Computed values

DFT (r2SCAN) run on Li-Au compound Li3Au in #225 (remark: metallic, and in good metals electrons carry most of the heat) finished: Pugh's ratio B/G = 3.60, longitudinal acoustic velocity = 2.91 km s⁻¹, vt = 1.31 km s⁻¹, Debye sound velocity vD = 1.48 km s⁻¹, Debye temperature θD = 177 K, lower limit of lattice thermal conductivity = 0.50 W/(m·K)
hybrid DFT (HSE06) run on 1T-NbTe2 in P-3m1 finished: largest absolute integrated magnetization in any Nb atomic sphere = 0.28 μB
r²SCAN+U run on Ni1 O6 Se2 in #14 finished: electron effective mass m* = 1.70 m_0
DFT (r2SCAN) run on copper iron iridium oxide (Cu2FeIrO4) in #164, 193Ir Mössbauer spectrum finished: δ(Ir) relative to metallic Ir = -1.98 mm/s
DFT (r2SCAN) run on Mg-Zn-Sn compound Mg3Zn8Sn in #156 finished: shortest Zn–Zn distance = 2.54 Å, shortest Mg–Zn distance = 3.00 Å, shortest Zn–Sn distance = 3.05 Å
hybrid DFT (HSE06) run on iron vanadium oxide (FeV3O8) in #5 finished: calculated Eg^dir = 1.45 eV
DFT (r2SCAN) run on Dy-Zn-Al compound DyZn5Al3 in #139 finished: DOS(EF) = 0.21 per eV per atom
DFT (r2SCAN) run on Sc-Ni-Cu-Ag compound Sc4NiCu2Ag in #166 finished: unscreened plasma energy of the conduction electrons = 4.89 eV, unscreened plasma energy (minimum over polarisation directions) = 4.75 eV, lowest-energy plasmon = 12.46 eV, Q_LSP (−ε′/ε″) at 633 nm = 0.29, αs (opaque sample) = 40 %, visible light transmission (VLT) through a 10 nm film = 51 %
DFT (r2SCAN) run on Pt-Ga-Sn compound Pt9Ga2Sn in #123 finished: average QTAIM charge of Pt = -0.36 e, average QTAIM charge of Ga = 0.99 e, average QTAIM charge of Sn = 1.24 e
DFT (r2SCAN) run on Ba-Zn-In compound Ba5Zn2In in #140 finished: local magnetic moment on In = -0.10 μB
r²SCAN shifted to the HSE06 gap + spin-orbit coupling run on rubidium bismuth indium sulfide (Rb3Bi2InS6) in #12 finished: calculated absorption edge offset above Eg = 0.41 eV, threshold energy for direct absorption of 10 per micrometer = 2.50 eV, coefficient of direct absorption for 589 nm light = 0.045 per μm, ideal PCE at 0.5 μm absorber thickness (direct transitions only) = 13.7 %
r²SCAN+U+rVV10 run on sodium lithium copper bromide (Na2LiCuBr5) in #36 finished: E_hull = 51 meV atom⁻¹, density = 3.92 g/cm³